DFT results

compound, space group, case, method, remark, result
Sn3Ge4C, "P3m1, No. 156", -1.5% biaxial strain in the (10-10) plane, PBE, -, "DOS near E_F (about ±0.2 eV) 0.122 states/eV per atom; energy difference ΔE with respect to the unstrained lattice 4.926 meV per atom; average in-plane normal stress (+ tensile, − compressive) -1.996 GPa"
WCr3N4, "P-6m2, No. 187", -, MS2, doubtful, DOS near E_F (about ±0.2 eV) 0.564 states/eV per atom
ScAl2, Fd-3m, on the lattice of ScCo2, vdW-DF-C09, -, DOS near E_F (about ±0.2 eV) 0.578 states/eV per atom
CoAg3, "Cmmm, No. 65", -, vdW-DF-C09, -, DOS near E_F (about ±0.2 eV) 0.836 states/eV per atom; average Fermi velocity 3.830 10⁵ m/s; spin polarization near the Fermi level -65.43 %; largest local magnetic moment (spin contribution) 1.722 Bohr magnetons
L12 Cu3Ag, -, +2% biaxial strain in the (001) plane, PBEsol, doubtful, DOS near E_F (about ±0.2 eV) 0.273 states/eV per atom
Ba2AuSbTe4, "Pmmm, No. 47", -, r2SCAN, doubtful, DOS near E_F (about ±0.2 eV) 0.222 states/eV per atom
ordered Ge0.5SiSn0.5C, "P3m1, No. 156", -, MS2, -, DOS near E_F (about ±0.2 eV) 0.107 states/eV per atom
CrTiCN, "P4/mmm, No. 123", "-3% uniaxial strain along [100], other dimensions held", LDA, not the ground state, DOS near E_F (about ±0.2 eV) 0.842 states/eV per atom; average Fermi velocity 3.173 10⁵ m/s; spin polarization near the Fermi level 35.16 %; energy difference ΔE with respect to the unstrained lattice 12.47 meV per atom
AuGaO2, "P4mm, No. 99", -, PBE+D3(BJ), -, DOS near E_F (about ±0.2 eV) 0.330 states/eV per atom; average Fermi velocity 2.226 10⁵ m/s
AuCo4In3, P-6m2, at 7.5 GPa, PBEsol, -, DOS near E_F (about ±0.2 eV) 0.937 states/eV per atom; spin polarization near the Fermi level -61.45 %; largest local magnetic moment (spin contribution) 1.840 Bohr magnetons
MoIr2B4, "Immm, No. 71", -, PBE, -, DOS near E_F (about ±0.2 eV) 0.257 states/eV per atom
LiSc, P4mm, -, PBEsol, -, DOS near E_F (about ±0.2 eV) 1.185 states/eV per atom; total energy with respect to the P4/nmm configuration with 17% unlike-atom pairs 56.35 meV per atom